Computed values

Task: estimate the r2SCAN+rVV10 result for amorphous Ge14Se50Te36 (remark: a learned potential made the glass; this method failed its lab check; its conductivities tend to be low).
Answer: Allen-Feldman thermal conductivity (600 K) 0.128 W/(m K)

Task: estimate the r2SCAN+rVV10 result for amorphous 55.6ZnO·33.3GeO2·11.1In2O3 (remark: a learned potential made the glass; this method failed its lab check; its conductivities tend to be low).
Answer: Allen-Feldman thermal conductivity (100 K) 0.413 W/(m K), Allen-Feldman thermal conductivity (150 K) 0.522 W/(m K), Allen-Feldman thermal conductivity (200 K) 0.592 W/(m K), Allen-Feldman thermal conductivity (250 K) 0.639 W/(m K), Allen-Feldman thermal conductivity (400 K) 0.711 W/(m K) and Allen-Feldman thermal conductivity (500 K) 0.733 W/(m K)

Q: What does r2SCAN+rVV10 give for amorphous 26.7Nb2O5·26La2O3·47.3ZrO2 (remark: a learned potential made the glass; this method failed its lab check; its conductivities tend to be low)?
A: The Allen-Feldman thermal conductivity (100 K) is 0.410 W/(m K), the Allen-Feldman thermal conductivity (150 K) is 0.558 W/(m K), the Allen-Feldman thermal conductivity (200 K) is 0.663 W/(m K), the Allen-Feldman thermal conductivity (250 K) is 0.738 W/(m K), the Allen-Feldman thermal conductivity (400 K) is 0.856 W/(m K) and the Allen-Feldman thermal conductivity (500 K) is 0.892 W/(m K).

Task: estimate the r2SCAN+rVV10 result for amorphous 94.2SiO2·5.8Y2O3 (remark: a learned potential made the glass; the cells have voids; this method failed its lab check; its conductivities tend to be low).
Answer: Allen-Feldman thermal conductivity (600 K) 1.03 W/(m K)